First-principles data

Crystal	Symmetry	Case	Method	Result
BiOI	No. 62	-	DFT (LDA)	m_e* 0.45 m_0
Hf5Sr(110)	No. 10	film 11.1 angstroms in thickness	DFT (PBEsol)	surface energy σ 1.26 J m-2
ordered Pt2Ge0.5Si0.5(100)	No. 12	film 10.0 angstroms in thickness	r2SCAN+SOC	work function φ 4.94 eV
SnSi2(101)	No. 141	12.0 Å thick hydrogen-passivated film	DFT (PBEsol)	calculated band gap 0.49 eV